DFT results

[r2SCAN+SOC] Cu2CdGeSe2S2 (C2), holes (remark: The undoped crystal's own electrons and holes change the coefficient by 10 μV/K or more up to 10¹⁸ per cm³ at 600 K and up to 10¹⁹ at 900 K, and the second set's often at heavier doping and lower temperature too. Those values, of which some even have their sign reversed, hang on the gap, and on giving electrons and holes the same relaxation time. r2SCAN usually makes a gap too narrow. HSE06 gives these bands a gap of 1.18 eV): Seebeck coefficient at 300 K (doping 1e+18 per cm³) = 562 μV/K, Seebeck coefficient at 300 K (doping 1e+19 per cm³) = 368 μV/K, Seebeck coefficient at 300 K (doping 1e+20 per cm³) = 196 μV/K, Seebeck coefficient at 300 K (doping 1e+21 per cm³) = 69 μV/K
[HSE06+SOC] PdRuHf2Sb2 (No. 122), mobile electrons: Seebeck coefficient at 300 K (doping 1e+18 per cm³) = -504 μV/K, Seebeck coefficient at 300 K (doping 1e+19 per cm³) = -308 μV/K, Seebeck coefficient at 300 K (doping 1e+20 per cm³) = -133 μV/K, Seebeck coefficient at 300 K (doping 1e+21 per cm³) = -38 μV/K
[r2SCAN+SOC] Y4Ba3O9 (No. 155), p-type conduction: Seebeck coefficient at 300 K (doping 1e+18 per cm³) = 706 μV/K, Seebeck coefficient at 300 K (doping 1e+19 per cm³) = 508 μV/K, Seebeck coefficient at 300 K (doping 1e+20 per cm³) = 318 μV/K, Seebeck coefficient at 300 K (doping 1e+21 per cm³) = 154 μV/K
[HSE06+SOC] Hf2O(PO4)2 (Cmce), holes: Seebeck coefficient at 300 K (doping 1e+18 per cm³) = 670 μV/K, Seebeck coefficient at 300 K (doping 1e+19 per cm³) = 472 μV/K, Seebeck coefficient at 300 K (doping 1e+20 per cm³) = 274 μV/K, Seebeck coefficient at 300 K (doping 1e+21 per cm³) = 94 μV/K
[HSE06+SOC] BaPtSi (P213), electrons: Seebeck coefficient at 300 K (doping 1e+18 per cm³) = 7 μV/K, Seebeck coefficient at 300 K (doping 1e+19 per cm³) = 7 μV/K, Seebeck coefficient at 300 K (doping 1e+20 per cm³) = 7 μV/K, Seebeck coefficient at 300 K (doping 1e+21 per cm³) = 2 μV/K
[HSE06+SOC] Ba2PN3 (No. 2), mobile electrons: Seebeck coefficient at 300 K (doping 1e+18 per cm³) = -526 μV/K, Seebeck coefficient at 300 K (doping 1e+19 per cm³) = -332 μV/K, Seebeck coefficient at 300 K (doping 1e+20 per cm³) = -160 μV/K, Seebeck coefficient at 300 K (doping 1e+21 per cm³) = -49 μV/K
[HSE06+SOC] YCuOS (P4/nmm), electrons: Seebeck coefficient at 300 K (doping 1e+18 per cm³) = -366 μV/K, Seebeck coefficient at 300 K (doping 1e+19 per cm³) = -180 μV/K, Seebeck coefficient at 300 K (doping 1e+20 per cm³) = -56 μV/K
[r2SCAN+SOC] AgScS2O8 (No. 12), mobile electrons: Seebeck coefficient at 300 K (doping 1e+18 per cm³) = -669 μV/K, Seebeck coefficient at 300 K (doping 1e+19 per cm³) = -471 μV/K, Seebeck coefficient at 300 K (doping 1e+20 per cm³) = -278 μV/K, Seebeck coefficient at 300 K (doping 1e+21 per cm³) = -113 μV/K
[HSE06+SOC] PtGe2Te2Se2 (No. 12), mobile electrons: Seebeck coefficient at 300 K (doping 1e+18 per cm³) = -258 μV/K, Seebeck coefficient at 300 K (doping 1e+19 per cm³) = -137 μV/K, Seebeck coefficient at 300 K (doping 1e+20 per cm³) = -99 μV/K, Seebeck coefficient at 300 K (doping 1e+21 per cm³) = -46 μV/K
[r2SCAN+SOC] Sb2S3 (P21/m), electrons (remark: The undoped crystal's own electrons and holes change the coefficient by 10 μV/K or more up to 10¹⁸ per cm³ at 900 K, and the second set's often at heavier doping and lower temperature too. Those values hang on the gap, and on giving electrons and holes the same relaxation time. r2SCAN usually makes a gap too narrow. HSE06 gives these bands a gap of 1.41 eV): Seebeck coefficient at 300 K (doping 1e+18 per cm³) = -495 μV/K, Seebeck coefficient at 300 K (doping 1e+19 per cm³) = -301 μV/K, Seebeck coefficient at 300 K (doping 1e+20 per cm³) = -132 μV/K, Seebeck coefficient at 300 K (doping 1e+21 per cm³) = -40 μV/K
[r2SCAN+SOC] TiSe3 (P21/m), holes (remark: The undoped crystal's own electrons and holes change the coefficient by 10 μV/K or more up to 10¹⁹ per cm³ at 300 K, up to 10²⁰ at 600 K and up to 10²⁰ at 900 K, and the second set's often at heavier doping and lower temperature too. Those values, of which some even have their sign reversed, hang on the gap, and on giving electrons and holes the same relaxation time. r2SCAN usually makes a gap too narrow. HSE06 gives these bands a gap of 0.46 eV): Seebeck coefficient at 300 K (doping 1e+18 per cm³) = -84 μV/K, Seebeck coefficient at 300 K (doping 1e+19 per cm³) = 188 μV/K, Seebeck coefficient at 300 K (doping 1e+20 per cm³) = 122 μV/K, Seebeck coefficient at 300 K (doping 1e+21 per cm³) = 46 μV/K
[r2SCAN+SOC] Tm2O2S (P-3m1), holes: Seebeck coefficient at 300 K (doping 1e+18 per cm³) = 563 μV/K, Seebeck coefficient at 300 K (doping 1e+19 per cm³) = 368 μV/K, Seebeck coefficient at 300 K (doping 1e+20 per cm³) = 189 μV/K, Seebeck coefficient at 300 K (doping 1e+21 per cm³) = 65 μV/K
[r2SCAN+SOC] La2MgO4 (I4/mmm), holes: Seebeck coefficient at 300 K (doping 1e+18 per cm³) = 683 μV/K, Seebeck coefficient at 300 K (doping 1e+19 per cm³) = 485 μV/K, Seebeck coefficient at 300 K (doping 1e+20 per cm³) = 287 μV/K, Seebeck coefficient at 300 K (doping 1e+21 per cm³) = 96 μV/K
[HSE06+SOC] CdCuAgSiTe4 (No. 82), p-type conduction: Seebeck coefficient at 300 K (doping 1e+18 per cm³) = 445 μV/K, Seebeck coefficient at 300 K (doping 1e+19 per cm³) = 253 μV/K, Seebeck coefficient at 300 K (doping 1e+20 per cm³) = 93 μV/K, Seebeck coefficient at 300 K (doping 1e+21 per cm³) = 33 μV/K
[r2SCAN+SOC] SnIrNb (No. 216), mobile electrons (remark: The undoped crystal's own electrons and holes change the coefficient by 10 μV/K or more up to 10¹⁸ per cm³ at 900 K, and the second set's often at heavier doping and lower temperature too. Those values hang on the gap, and on giving electrons and holes the same relaxation time. HSE06 gives these bands a gap of 1.24 eV): Seebeck coefficient at 300 K (doping 1e+18 per cm³) = -435 μV/K, Seebeck coefficient at 300 K (doping 1e+19 per cm³) = -242 μV/K, Seebeck coefficient at 300 K (doping 1e+20 per cm³) = -88 μV/K, Seebeck coefficient at 300 K (doping 1e+21 per cm³) = -28 μV/K
[r2SCAN+SOC] Hf2SrBaO6 (No. 121), p-type conduction: Seebeck coefficient at 300 K (doping 1e+18 per cm³) = 752 μV/K, Seebeck coefficient at 300 K (doping 1e+19 per cm³) = 554 μV/K, Seebeck coefficient at 300 K (doping 1e+20 per cm³) = 357 μV/K, Seebeck coefficient at 300 K (doping 1e+21 per cm³) = 166 μV/K